Q: What does PBE0-D3(BJ)//ωB97X-D3(BJ) give for the removal of NCO from gaseous MoCl₅(NCO) to leave MoCl₅ (remark: not checked against measurements)?
A: The ΔE_diss(0 K) is 1.67 eV.

Q: What does DFT (r2SCAN) give for a Zn atom (bonded to 4 O; 3.79 Å from the defect) at interstitial H (charge -1; as a hydroxyl; nearest metals Zn at 2.2 Å, Zn at 2.3 Å, In at 2.5 Å, In at 2.6 Å and In at 2.6 Å) in amorphous In-Zn oxide (In:Zn = 1:3) (remark: not checked against measurements; a learned potential made the glass; it may ionize in a larger cell; metals trap two of the electrons, and in HSE06 such forms are almost never as stable as charge +1; includes a lasting rearrangement of the glass; without the cell's charged background, about 0.2 eV higher per unit of positive charge; with the core hole its sign may differ)?
A: The initial-state Zn 1s core-level shift (CLS) from the mean Zn binding energy in the defect-free film is 0.34 eV and the Zn 1s binding energy shift in the initial-state approximation, relative to the same atom without the defect is 0.17 eV.

Task: estimate the harmonic transition-state theory on RPBE//rev-vdW-DF2 result for the reaction TiBr* → Ti* + Br* on Al-terminated Al3Ti(110) (remark: the program warned about an electronic state; the saddle has no imaginary mode on a rigid slab).
Answer: base-10 logarithm of the forward reaction rate constant in s⁻¹ at 200 °C -1.4, base-10 logarithm of the forward reaction rate constant in s⁻¹ at 300 °C 1.1 and base-10 logarithm of the forward reaction rate constant in s⁻¹ at 400 °C 2.8

Q: What does ωB97M-V//r2SCAN+rVV10 give for the etch step (*Si)SiH2F + HCl(g) → *SiH + SiH2ClF(g) (HCl breaking the last Si-Si back bond) on Si(111), with one H on each top Si atom (1.15 nm² cell) (remark: not checked against measurements)?
A: The adsorption energy before reaction (negative if bound) is -0.22 eV, the reaction energy from the separated reactants to the separated products is -0.84 eV, the energy of the adsorbed product state with respect to the separated reactants is -1.05 eV and the product desorption energy is 0.21 eV.

Q: What does harmonic transition-state theory on RPBE//rev-vdW-DF2 give for the reaction CH3CC* → CH2CC* + H* on Ni-terminated δ-Ni2Si(100) (axes b < a < c)?
A: The base-10 logarithm of the forward reaction rate constant in s⁻¹ at 200 °C is -0.8, the base-10 logarithm of the forward reaction rate constant in s⁻¹ at 300 °C is 1.3, the base-10 logarithm of the forward reaction rate constant in s⁻¹ at 400 °C is 2.8 and the log10 of the reverse rate constant in s⁻¹ at 300 °C, per site at unit coverages is 8.0.

Task: estimate the vdW-DF2 result for ZrCp(NMe2)3 adsorbed on bare Ti(0001) (coverage 0.84 per nm², intact) (remark: the same calculation in r2SCAN+rVV10 missed its lab check; at best metastable, as a reacted form is lower in r2SCAN+rVV10).
Answer: E_slab+ads − E_slab − E_ads,free -1.58 eV

Q: What does rev-vdW-DF2 give for crystalline W₄Cl₁₆S₄ (molecular solid crystallizing in P21/c, primitive cell containing 2 formula units)?
A: The average W-S bond distance is 2.098 Å, the average W-Cl bond distance is 2.470 Å, the shortest intermolecular chlorine–sulfur contact distance is 3.47 Å, the smallest intermolecular Cl–Cl separation is 3.48 Å and the shortest intermolecular tungsten–chlorine contact distance is 4.22 Å.

Task: estimate the scalar-relativistic r2SCAN result for an isolated neutral Zn–Ag atom pair (pair potential normalized to the Coulomb repulsion of the bare nuclei, lowest electronic state obtained) (remark: not checked against measurements).
Answer: V(r)/[Z₁Z₂e²/(4πε₀r)] at a separation of 2.2 Å -3.87e-05 and V(r)/[Z₁Z₂e²/(4πε₀r)] at a separation of 2.4 Å -7.43e-05

Task: estimate the harmonic transition-state theory on optB88-vdW//rev-vdW-DF2 result for the dissociation of adsorbed MoI₂ into adsorbed MoI and I on Mo(110) (remark: the same calculation in rev-vdW-DF2 missed its lab check on barriers; a bond is so stretched that an adsorbate may be little more than its pieces).
Answer: base-10 logarithm of the forward reaction rate constant in s⁻¹ at 200 °C 7.8, base-10 logarithm of the forward reaction rate constant in s⁻¹ at 300 °C 8.5 and base-10 logarithm of the forward reaction rate constant in s⁻¹ at 400 °C 9.1

Q: What does r2SCAN+rVV10 give for orthorhombic Pca2_1 ZrO₂ doped with Ge on 6.25% of the cation sites, with uncompensated vacancies on 1.56% of the O sites (unstressed, a single quasi-random Zr₃₀Ge₂O₆₃ supercell, uniform P reversal in which polar and spacer layers trade places) (remark: this method missed its lab check; real films switch at far lower fields)?
A: The intrinsic coercive field from max. dE/dP along the path, forward switching is 10.2 MV/cm and the intrinsic coercive field for backward switching, from the steepest slope of the energy path is 4.8 MV/cm.

Task: estimate the DFT (PBEsol) result for h-BN-like layered hexagonal ZnO (layers held flat) (εxx = εyy = 0% referred to the wurtzite phase's (0001) plane) (remark: not checked against measurements).
Answer: energy above the wurtzite film 247.0 meV per formula unit

Task: estimate the r2SCAN+rVV10 result for a surface O atom (bonded to H and 2 Ga; 0.1 Å below the adsorbate-free surface's top heavy atom) beside reacted EtSH (split into C2H5S (on Ga) and H (on O)) on pristine β-Ga₂O₃(010) (θ = 0.73 nm⁻²) (remark: the surface is metastable, as it has a lower form; other products may be lower).
Answer: bond length d(O-H) 0.96 Å, minimum bond distance r_min(O–Ga) 1.83 Å and longest O–Ga bond length 2.05 Å